formula & space group & case & theory & average DOS within approximately ±0.4 eV of the Fermi level [states/eV per atom] \\
\hline
monoclinic La2Mg5Ca & C2/m & V_{Mg}⁰ (next to 4 Ca and 8 Mg), supercell of 32 atoms & HISS & 0.645 \\